First-principles data

compound & case & theory & remark & result \\
\hline
zinc-blende aluminum arsenide & Mo_i diffusion, q=0 & HSE06 hybrid DFT & At the highest saddle the closed shell isn't the lowest electronic state; If the spin changes on the way, to 4 unpaired electrons, the barrier in r2SCAN could be as low as 2.25 eV; If the spin changes on the way, to 4 unpaired electrons, the barrier in HSE06 could be as low as 2.22 eV; If the spin changes on the way, to 2 unpaired electrons, the barrier in r2SCAN in the smaller cell could be as low as 2.72 eV & migration barrier (in all three dimensions) 3.24 eV \\
ZnO & Ge migration by the interstitial mechanism, wurtzite, charge +2 & r2SCAN meta-GGA & In r2SCAN a form with the displaced host atom further from the guest, or the host further rearranged, lies up to 0.3 eV below the lowest compact form; this method missed its lab check & migration barrier (within the (0 0 1) plane) 0.62 eV \\